Calculated properties

HSE06+D3(BJ) run on O vacancy near the interface of an amorphous Al2O3 layer on a WSe2 monolayer, molecular O2 reference state, Fermi level at E_v of the WSe2 monolayer, site bonded to 3 Al lying 3.8 Å into amorphous Al2O3 from interface 2 (remark: one site in one model; not converged with the cell's size; a lower structure may be missing; not checked against measurements) finished: formation energy for a defect charge of +2 = 2.62 eV
CCSD(T)//ωB97X-D3(BJ) run on gas-phase dissociative ionization e⁻ + Co(EtCp)H → CoH + EtCp⁺ + 2 e⁻ (remark: not checked against measurements; spin-contaminated; a ground state's spin is unsure) finished: thermodynamic threshold energy at 0 K = 11.66 eV
DD-PBE0 on HSE06 geometries run on monoclinic HfO2 (P21/c), Ca on Hf's site next to interstitial H, charge 0, spin 1/2, about C1 symmetry (remark: this charge is never the stable one) finished: total spin population on the Ca atoms = 0.01 electrons, total spin population on the H atoms = 0.00 electrons, total spin population on the Hf atoms = -0.03 electrons, total spin population on the O atoms = 1.03 electrons
binary-encounter-Bethe (BEB) theory on G0W0 levels//ωB97X-D3(BJ) run on gaseous Ta(OMe)4, name: tetramethoxotantalum (remark: not checked against measurements) finished: total electron impact ionisation cross-section at 8 eV = 0.241 Å², total electron impact ionisation cross-section at 10 eV = 0.552 Å², total electron impact ionisation cross-section at 12 eV = 1.58 Å², total electron impact ionisation cross-section at 15 eV = 3.84 Å², total electron impact ionisation cross-section at 20 eV = 9.08 Å², total electron impact ionisation cross-section at 30 eV = 16.7 Å²
HSE06 run on baddeleyite (zirconium dioxide), interstitial H adjacent to a substitutional Ta impurity at the Zr site, lowest-energy structure taken separately for each charge (remark: the pair may not be bound; not checked against measurements) finished: relaxation volume for q = +2, E_F at the VBM = -2.6 Å3, charge-state +2 relaxation volume, Fermi level pinned to the conduction band edge = -3.7 Å3, rate of change of the formation energy with equibiaxial tensile strain in (001), charge +2, Fermi level at the top of the valence band = 81 meV/%, dE_f/dε (uniaxial stress ∥ [100], tensile ε > 0, q = +2, E_F = E_VBM) = 77 meV/%
r²SCAN+rVV10 run on 6-layer stack of BN in Ab Bc Ca Bc Ca Ab stacking, site order: bottom to top, uppercase = anion (remark: not checked against measurements) finished: atom-averaged electrostatic potential of layer 5 minus that of layer 4 (counting from the bottom) = 118.5 mV, interlayer charge transfer (electrons moving from layer 4 up to layer 5) = -3.25 ×10¹² cm⁻², atom-averaged electrostatic potential of layer 6 minus that of layer 5 (counting from the bottom) = 94.0 mV, interlayer charge transfer (electrons moving from layer 5 up to layer 6) = -2.95 ×10¹² cm⁻²
BEEF-vdW on rev-vdW-DF2 geometries run on clean RuAl(110) surface, ordered monolayer of the carboxylic acid C7H5F9O2 (R-COOH → RCOO* + ½ H2, R = 1H,1H,2H,2H-perfluorohexyl), packing density 3.19 molecules/nm², 2 per supercell (remark: not checked against measurements; r2SCAN+rVV10's magnetism here may be an artefact) finished: SAM formation energy per molecule vs the unfunctionalized surface and gas-phase precursor (negative if exothermic) = -1.52 eV, work function of the surface without the monolayer = 4.91 eV
r²SCAN + Kubo-Greenwood on PBEsol geometries run on copper dialuminide (I4/mcm), randomly distributed substitutional In on Al sites, mean over directions with stationary atoms, defect-to-lattice-site ratio 24.8:100, or 37% of the aluminum positions finished: ρ_0 = 5.7 uOhm cm, specific residual resistivity of the defects ρ_0/c = 0.23 μΩ cm per % of sites
HISS run on B4 zinc(II) oxide, substitutional Te impurity at the O site, total magnetic moment 0 μB for q = +4 and 1 μB for q = +3, metastable configuration at q = +3 (remark: the same atoms are lower as another defect; one charge is never the lowest (negative U); an unsure charge correction) finished: mass-weighted structural difference ΔQ = (Σ m_i ΔR_i²)^½ between charge states +4 and +3 = 8.96 amu^½ Å, max. atomic displacement, +4/+3 = 0.81 Å
RPBE//rev-vdW-DF2 run on reaction Ti(N(CH3)2)2Cl2* → Ti(CH3NCH2)(N(CH3)2)Cl2* + H* on Al-terminated Al3Ti(110) precovered with 7.1 CH3 per nm², slab area 1.4 × 10⁻¹⁴ cm² per cell (remark: the layer has a lower arrangement that the search missed; the program warned about an electronic state; the search may have missed a lower arrangement of the layer; the layer is metastable) finished: TS energy vs. gas-phase reactant = 3.29 eV
RPBE ΔSCF on r²SCAN+rVV10 geometries run on bare Ta(110), C atom (bonded to 2 H, C and S) of intact adsorbed EtSH, coverage 0.81 per nm² (remark: not checked against measurements; at best metastable, as a reacted form is lower) finished: core-level C 1s binding-energy shift (relative to C bonded to 2 H, C and S in gaseous EtSH, after adding the adsorbate-free surface's work function) = -1.91 eV
r²SCAN with semicore states run on amorphous phase of In-Ga-Zn-O with 1:4:1 cation stoichiometry, O atom (bonded to 1 In and 3 Ga at 1.84 to 2.50 Å), pristine, quenched model 5 (remark: such values missed their lab check; a learned potential made the glass) finished: ¹⁷O C_Q = 2.87 MHz
RPBE run on O diffusion along the Σ9 (221)[1-10] symmetric tilt grain boundary in fcc Cu (remark: the same calculation in r2SCAN missed its lab check) finished: interstitial O migration energy along [1-10] = 0.09 eV, interstitial O migration energy along [11-4] = 0.81 eV
PBEsol run on clean Mo(110) surface, band of the symmetric Si-C stretch of CH3 bonded to Mo and Si (one mode per cell) at the reacting site before the step Cl* + SiMe3* → SiMe3Cl (earlier: SiMe3Cl dissociates at its bond to Cl), computational cell 1.1 nm² in area (remark: such values missed their lab check in r2SCAN+rVV10) finished: harmonic vibrational wavenumber ν̃ = 585 cm⁻¹
ωB97M-V/C-PCM//B3LYP-D4 run on H3PO4-induced Mo–N bond rupture in the oxidized molybdenum nitride surface model MoO2(OH)-NHMoO2OH under aqueous conditions, 3 additional explicit waters, etchant concentration 1 mol/L, via initial coordination of the entering group to the metal (remark: this method missed its lab check; includes the metal's uptake of water; the metal may hold too few waters; forms with a further bridge, which can be much lower, were left out) finished: Gibbs free energy of the reactant complex relative to the separated reactants at 25 °C = -27.5 kJ mol⁻¹, Gibbs free energy change at 25 °C from the separated reactants to transition state 1 (Mo-O bond-forming step) = -5.2 kJ mol⁻¹, Gibbs energy change at 25 °C from the separated reactants to the first intermediate (bond uncleaved, metal bearing a new group other than water) = -22.9 kJ mol⁻¹, Gibbs free energy of the second intermediate (bond intact, new non-water ligand on the metal) relative to the separated reactants at 25 °C = -69.4 kJ mol⁻¹, relative free energy of the product complex (PC) at 25 °C, with the sum of the isolated reactants set to zero = -88.3 kJ mol⁻¹
r²SCAN molecular dynamics run on clean Ge(100) (p(2×2), buckled dimers), one impact of a neutral 25 eV Ar atom, launched straight down at a 0 K slab, toward a spot 0.1 Å from the highest Ge atom, on a line 0.10 Å from a top Ge and 1.87 Å from another Ge 1.6 Å below the top, depths counted down from the highest host atom, negative values lying above it (remark: the slab is thin for this impact; one trajectory, not a mean) finished: projectile depth after 54.9 fs = -1.86 Å, projectile depth after 74.8 fs = -2.43 Å